| Compound | Symmetry | System | Method | Remark | Result |
|---|---|---|---|---|---|
| TiNb | Pmm2, No. 25 | - | hybrid DFT (HSE06) | doubtful: it relaxed to a cell whose proportions differ from the given one's by over 8% | density of states within about 0.2 eV of the Fermi level 0.998 states/eV per atom |
| AlFeO3 | R3c, No. 161 | - | PBEsol+DMFT | not the ground state | largest lasting moment of a d shell in the paramagnet 4.721 μB; largest instantaneous moment of a d shell 4.746 μB |
| HfAlGe | Cmcm, No. 63 | ε_biax = -1.5% in the (001) plane | SOGGA | - | volume 17 Å³ per atom |
| K2AgCl | Cmcm, No. 63 | - | DFT (r2SCAN) | - | formation energy -1.0 eV per atom |